DFT results

Compound	Functional	d_min(adatom–Ir) at the lowest-energy adsorption site [Å]	Height h at the preferred adsorption site, above the top atom of the clean surface [Å]	Bader charge at the most stable site [e]	Adatom local spin magnetic moment, magnitude, by Hirshfeld analysis at the energetically most favourable site [μB]	Energy in the hcp hollow less that in the fcc hollow [eV]
isolated Al adatom on Ir(111) under 1.5% biaxial compressive strain	r²SCAN+rVV10	2.44	1.89	1.45	0.00	-0.064